Simulation summary

Experimentally, TiSi (Pnma) has a formation enthalpy of -39.2 kcal/mol (298 K).
Task: estimate the PET-OMAD-S (machine-learned potential) result for TiSi in P6₃/mmc.
Answer: ΔE_f -0.6 eV per atom

Q: What does PET-MAD-S 1.6 (machine-learned potential) give for Zr3Rh2AuAl3 in P-62m (remark: without LO-TO splitting)?
A: The ω_max(Γ) is 328 cm-1.

Q: What does HSE06 give for MgGeP₂O₈ in C2/m (uniaxial strain ε = -2% along [001])?
A: The calculated minimum direct energy gap is 5.609 eV.

Task: estimate the PBEsol+SOC result for RbY₂InS₄ in P6̄m2.
Answer: compression modulus 47 GPa